Crystal	Symmetry	Case	Functional	Remark	Result
In4PdIrBa2 (110) surface	No. 38	t_film = 9.8 Å	r²SCAN	-	⟨dNN⟩ 2.808 Å; z_max − z_min of the slab's atomic positions 8.873 Å; shortest interatomic distance d_min 2.587 Å
V2NAs	P63/mmc	(11-20) surface, 6.1 Å film	r²SCAN	-	⟨dNN⟩ 2.085 Å; z_max − z_min of the slab's atomic positions 5.452 Å; shortest interatomic distance d_min 1.915 Å
MoTi3Si4 (110) surface	No. 36	t_film = 11.7 Å	r²SCAN	-	⟨dNN⟩ 2.440 Å; z_max − z_min of the slab's atomic positions 11.12 Å; shortest interatomic distance d_min 2.336 Å
Sc5As4Se (110) surface	No. 87	t_film = 18.1 Å	r²SCAN	-	⟨dNN⟩ 2.646 Å; z_max − z_min of the slab's atomic positions 17.33 Å; shortest interatomic distance d_min 2.518 Å
Al2Rh (10-10) surface	No. 189	t_film = 6.1 Å	r²SCAN	-	⟨dNN⟩ 2.503 Å; z_max − z_min of the slab's atomic positions 4.617 Å; shortest interatomic distance d_min 2.438 Å
TaNb6Mo2	C2/m	(100) surface, 9.7 Å film	r²SCAN	-	⟨dNN⟩ 2.706 Å; z_max − z_min of the slab's atomic positions 8.179 Å; shortest interatomic distance d_min 2.615 Å
Al2Co2Ti (11-20) surface	No. 160	t_film = 5.5 Å	PBEsol	-	⟨dNN⟩ 2.292 Å; z_max − z_min of the slab's atomic positions 4.478 Å; shortest interatomic distance d_min 2.175 Å
Pt3CoSe8	No. 166	two-dimensional (2D) nanosheet, layer count 2	r2SCAN+rVV10	-	⟨dNN⟩ 2.427 Å; distance between the outermost atomic planes 8.185 Å; mean interlayer distance 5.497 Å
Ru2Ti3 (110) surface	No. 123	t_film = 6.5 Å	r²SCAN	-	⟨dNN⟩ 2.587 Å; z_max − z_min of the slab's atomic positions 4.352 Å; shortest interatomic distance d_min 2.525 Å
La3Pt3Ni	Imm2	(100) surface, 4.0 Å film	r²SCAN	-	⟨dNN⟩ 2.710 Å; z_max − z_min of the slab's atomic positions 3.035 Å; shortest interatomic distance d_min 2.559 Å
LaNiGeN	P4/nmm	(100) surface, 5.7 Å film	r²SCAN	-	⟨dNN⟩ 2.105 Å; z_max − z_min of the slab's atomic positions 4.171 Å; shortest interatomic distance d_min 1.892 Å
scheelite NbLuO4 (001) surface	No. 88	t_film = 10.7 Å	HSE06	-	⟨dNN⟩ 1.916 Å; z_max − z_min of the slab's atomic positions 9.983 Å; shortest interatomic distance d_min 1.820 Å
CuPdSr3	-	film with its surfaces parallel to the (010) planes, slab thickness of about 8 Å, indexed in the ordered cell, Sr atoms nearest the surface replaced with Ca	PBEsol	-	⟨dNN⟩ 2.744 Å; distance between the outermost atomic planes 6.012 Å; minimum distance d_min from a substitution site to any atom in the rest of the slab 2.821 Å
CuSe2 (10-10) surface	No. 194	t_film = 9.8 Å	r²SCAN	-	⟨dNN⟩ 2.401 Å; z_max − z_min of the slab's atomic positions 8.758 Å; shortest interatomic distance d_min 2.348 Å
SnAu2 (101) surface	No. 139	t_film = 13.6 Å	r²SCAN	-	⟨dNN⟩ 2.788 Å; z_max − z_min of the slab's atomic positions 12.26 Å; shortest interatomic distance d_min 2.753 Å
HgIn4Te3 (110) surface	No. 13	t_film = 11.1 Å	r²SCAN	-	⟨dNN⟩ 2.978 Å; z_max − z_min of the slab's atomic positions 10.15 Å; shortest interatomic distance d_min 2.867 Å
Cu2NiIr (110) surface	No. 99	t_film = 3.7 Å	r²SCAN	-	⟨dNN⟩ 2.433 Å; z_max − z_min of the slab's atomic positions 1.798 Å; shortest interatomic distance d_min 2.424 Å
AlZr4C2Sb (11-20) surface	No. 187	t_film = 8.3 Å	r²SCAN	-	⟨dNN⟩ 2.362 Å; z_max − z_min of the slab's atomic positions 7.822 Å; shortest interatomic distance d_min 2.157 Å
Ti2Pt2GaSb	I-42d	(110) surface, 4.3 Å film	r²SCAN	-	⟨dNN⟩ 2.507 Å; z_max − z_min of the slab's atomic positions 2.845 Å; shortest interatomic distance d_min 2.444 Å
Cr2V (010) surface	No. 63	t_film = 6.1 Å	r²SCAN	-	⟨dNN⟩ 2.382 Å; z_max − z_min of the slab's atomic positions 4.083 Å; shortest interatomic distance d_min 2.332 Å
SnInAu2Ba	-	film with its surfaces parallel to the (100) planes, approx. thickness 9 Å, Ag instead of the outermost Au	PBEsol	-	⟨dNN⟩ 2.929 Å; distance between the outermost atomic planes 7.207 Å; minimum distance d_min from a substitution site to any atom in the rest of the slab 2.756 Å
NiCo3O8	No. 166	two-dimensional (2D) nanosheet, 1L nanosheet	r2SCAN+rVV10	-	⟨dNN⟩ 1.857 Å; distance between the outermost atomic planes 1.888 Å; unit cell dimension a 5.558 Å
Co3Fe3Mn (11-20) surface	No. 160	t_film = 6.1 Å	PBEsol	doubtful	⟨dNN⟩ 2.362 Å; z_max − z_min of the slab's atomic positions 5.156 Å; shortest interatomic distance d_min 2.286 Å
Ti6C2N (100) surface	No. 136	t_film = 5.0 Å	r²SCAN	-	⟨dNN⟩ 2.040 Å; z_max − z_min of the slab's atomic positions 3.881 Å; shortest interatomic distance d_min 1.970 Å
La2Rh	R-3m	(11-20) surface, 6.4 Å film	r²SCAN	-	⟨dNN⟩ 2.736 Å; z_max − z_min of the slab's atomic positions 4.126 Å; shortest interatomic distance d_min 2.696 Å
CoRhSrSi2 (100) surface	No. 119	t_film = 4.0 Å	r²SCAN	-	⟨dNN⟩ 2.427 Å; z_max − z_min of the slab's atomic positions 2.235 Å; shortest interatomic distance d_min 2.242 Å
SnNi2Ti2 (100) surface	No. 136	t_film = 6.7 Å	r²SCAN	-	⟨dNN⟩ 2.466 Å; z_max − z_min of the slab's atomic positions 5.428 Å; shortest interatomic distance d_min 2.369 Å
Al3RuNb2 (10-10) surface	No. 194	t_film = 4.5 Å	r²SCAN	-	⟨dNN⟩ 2.489 Å; z_max − z_min of the slab's atomic positions 2.878 Å; shortest interatomic distance d_min 2.462 Å
Ni2Pd4Ge2Si (010) surface	No. 38	t_film = 5.4 Å	r²SCAN	-	⟨dNN⟩ 2.389 Å; z_max − z_min of the slab's atomic positions 4.103 Å; shortest interatomic distance d_min 2.304 Å
ZnMn2C (11-20) surface	No. 160	t_film = 4.2 Å	PBEsol	-	⟨dNN⟩ 2.023 Å; z_max − z_min of the slab's atomic positions 2.871 Å; shortest interatomic distance d_min 1.847 Å
Ge2Bi2Se5 (010) surface	No. 8	t_film = 11.5 Å	r²SCAN	-	⟨dNN⟩ 2.593 Å; z_max − z_min of the slab's atomic positions 8.918 Å; shortest interatomic distance d_min 2.523 Å
Sn6PtSr2 (0001) surface	No. 164	t_film = 6.0 Å	r²SCAN	-	⟨dNN⟩ 2.863 Å; z_max − z_min of the slab's atomic positions 3.565 Å; shortest interatomic distance d_min 2.704 Å